Computed values

Within r²SCAN+rVV10, Sc4SiN3(10-12) surface in P63/mmc is found to have a surface energy of 2.1 J/m2. PrRhS3 in Pnma was studied in r²SCAN, where its volume equals 20 Å³/atom. TiBeGa(0001) surface in P63/mmc was studied in r²SCAN, where its surface energy equals 2.0 J/m2. Within r²SCAN, RbHf7Zr2N10 in R-3m is found to have a net moment of 0.0 μB/atom. K7Ga9S16 in P1 was studied in HSE06, where its calculated least direct gap equals 3.71 eV and its calculated band gap with spin-orbit coupling equals 3.37 eV. Y2Cu2In in P4/mbm was studied in r²SCAN, where its energy of formation equals -0.4 eV/atom. Ta24InSe7 in P4mm was studied in r²SCAN+rVV10, where its net moment equals 0.0 μB/atom. DyCo2In(001) surface in Pmma was studied in r²SCAN, where its adsorption energy of whole NH3 in r2SCAN equals -0.97 eV. Within PBEsol, the (221) surface of Mo3Ir in Pm-3n is found to have a work function of 4.4 eV. Within r²SCAN, GdSiPN4 in I-4 is found to have a bulk modulus of 148 GPa. Within r²SCAN+rVV10, LiNiCuZnSb2 in I212121 is found to have a calculated band gap of 0.0 eV. Within r²SCAN, BaZn(BO3)F in P-6 is found to have a density of 4.89 g/cm³, an energy above competing phases of 8 meV/atom and a cohesive energy of 5.54 eV/atom.